DFT results

BaLaCdNbO$_6$ (P1); HSE06; calculated direct gap E$_g$^dir 4.76 eV; calculated SOC-corrected band gap 4.66 eV